Task: estimate the HSE06 ΔSCF on r²SCAN+rVV10 geometries result for a surface Ti atom (bonded to 5 O, and to N of the adsorbate; 0.8 Å below the adsorbate-free surface's top heavy atom) beside intact adsorbed N2O on bare anatase TiO2(101) (coverage 0.86 per nm²) (remark: less sure for a transition metal in a compound).
Answer: ΔBE(Ti 2p3/2) vs. the substrate peak -0.07 eV